At the HSE06 hybrid DFT level, Zn3Ge3P3Sb2As (Cm) shows a volume of 23 Å³/atom. At the LAK level, NiAs-type IrSn shows a density of states within about 0.2 eV of the Fermi level of 0.381 states/eV per atom and a mean Fermi velocity of 8.324 10⁵ m/s.